First-principles data

Q: What does MACE-MPA-0+D3(BJ) (machine-learned potential) give for Zn2SnMgO4 (No. 111) (at 4 GPa)?
A: The volume is 13 Å³/atom.